Q: What does r2SCAN give for the (001) surface plane of chromium boride (CrB4) (space group Pnnm) (7.1 Å film)?
A: The specific surface energy is 3.2 J m-2.

Q: What does r2SCAN give for neutral V_{Sb} (7-fold site) in lanthanum hafnium antimonide (La3HfSb5) (space group P63/mcm) (36-atom cell)?
A: The density of states within about 0.4 eV of the Fermi energy is 0.282 states/eV per atom.

Task: estimate the rVV10 result for neutral V_{Se} (site 3 of 9) in ordered Hf0.8Zr0.2S0.2Se1.8 (space group P3m1) (45-atom cell, from the pure elements).
Answer: E_f 3.5 eV

Q: What does r2SCAN give for the (010) surface plane of vanadium carbide (V3C) (space group Pnma) (6.5 Å film)?
A: The average distance from each atom to its closest neighbor is 1.996 Å, the extent of the slab's atomic coordinates along the surface normal is 5.431 Å and the separation of the closest pair of atoms is 1.955 Å.

Task: estimate the r2SCAN result for a neutral V vacancy in VRu2Zn (space group Fm-3m) (32-atom cell).
Answer: mean outward displacement of first-shell atoms from the defect site -0.033 Å and maximum host-atom displacement Δr_max 0.033 Å

Task: estimate the PBEsol result for lead gallium fluoride (PbGaF5) (space group C2/c).
Answer: conduction-band effective mass 0.56 m_0

Q: What does HSE06 give for a neutral Ta-on-Ti antisite (next to 6 Ta, 4 Ti and 4 W) in Ti5Ta5W2 (space group C2/m) (36-atom cell)?
A: The density of states within about 0.4 eV of the Fermi energy is 0.964 states/eV per atom.

Task: estimate the OFR2 result for Mo substituting for Cu in Cu (space group Fm-3m) (1 in 27).
Answer: density of states within about 0.4 eV of the Fermi energy 0.473 states/eV per atom, spin polarization P close to the Fermi level -0.11 % and maximum atom-resolved spin moment 1.050 Bohr magnetons

Q: What does HSE06 give for Bi_{Si} in platinum aluminum silicide (PtAl4Si) (space group P4/mmm) (1 in 4)?
A: The density of states within about 0.4 eV of the Fermi energy is 0.232 states/eV per atom.

Q: What does r2SCAN give for a neutral Bi vacancy (site 1 of 4) in Bi4Sb2Se3Te6 (space group P3m1) (45-atom cell) (remark: doubtful: the moment doesn't fit the electron count, so bands are partly filled on this k-mesh)?
A: The net spin magnetic moment per cell is 1.495 Bohr magnetons and the maximum atom-resolved spin moment is 0.340 Bohr magnetons.

Q: What does r²SCAN+SOC give for an isolated sheet of Hf3S2Se3Te (space group Cm) (1 layer)?
A: The VBM depth below vacuum is 5.2 eV.

Task: estimate the HSE06 result for Nb_{Ta} (site 2 of 2) in Ta-W-Mo compound Ta3W4Mo (space group P4/mmm) (1 in 12).
Answer: substitution energy 0.1 eV

Q: What does HSE12s give for a sheet of ZrSn2S2Se4 (space group Cm) (1 layer) (remark: doubtful)?
A: The electron affinity (EA) is 5.5 eV.

Q: What does r2SCAN give for a neutral Sn interstitial in V2SnO6 (space group P-31m) (27-atom cell)?
A: The density of states within about 0.4 eV of the Fermi energy is 0.253 states/eV per atom, the spin polarization P close to the Fermi level is 89.52 %, the net spin magnetic moment per cell is 9.999 Bohr magnetons and the maximum atom-resolved spin moment is 1.300 Bohr magnetons.

Q: What does r2SCAN give for a (110) thin film of Sr-Au-Bi compound Sr2Au2Bi (about 14 Å thick (on the ordered crystal's own axes)) (remark: doubtful)?
A: The electron work function is 2.5 eV.

Q: What does LDA give for an isolated sheet of ZrSnS3Se (space group Cm) (2 layers) (remark: doubtful: the smearing may have much effect on the result)?
A: The electron affinity (EA) is 6.4 eV.